Computed values

Crystal, Symmetry, Theory, Phonon contribution to the electrical resistivity at 300 K [μΩ cm], Phonon-limited electron mean free path at 300 K [nm]
MnFeCo2, Fm-3m, "phonons alone in PBEsol, with the spins held in order, at 300 K", 12.72, 15.5